Computed values

* SnSi₅ in I-4m2, no. 119, ε_[001] = -1.5%, uniaxial: PBEsol on HSE06 bands+SOC mean transverse hole mobility μh (⊥ loading axis, T = 300 K) 2938 cm²/(V s)